DFT results

[r²SCAN] nickel selenate [Cmcm, orthorhombic]: volumetric mass density = 4.82 g/cm3, energy relative to the most stable decomposition products = -53 meV per atom, E_coh per atom = 3.97 eV/atom; vs measured: density = 4.808 g/cm³ (NiSO4 type, 298 K, X-ray density, X-ray powder diffraction)
[HSEsol] Li2AuAs [Cmcm, orthorhombic]: volumetric mass density = 6.90 g/cm3, energy relative to the most stable decomposition products = -42 meV per atom
[r2SCAN+U] Mn4O3F4 [Fdd2, orthorhombic]: E_form = -2.40 eV/atom
[r2SCAN+U] CoFe2CrO6 [R3]: E_form = -1.72 eV/atom
[HSE06] Ca4TiSn3O12 [R3, rhombohedral]: volume = 13.0 Å³/atom
[r²SCAN] Rb2In2H3 [C2/m, monoclinic]: volume = 25.7 Å³/atom
[G₀W₀@r2SCAN] IrSe2Br [Pca21, orthorhombic], start: r²SCAN: minimum direct G0W0 band gap (r2SCAN starting point) = 1.96 eV, ΔEg (direct minus fundamental, G0W0 from r²SCAN) = 0.07 eV
[HSE06] K2CoF6 [Fm-3m, cubic]: volumetric mass density = 2.99 g/cm3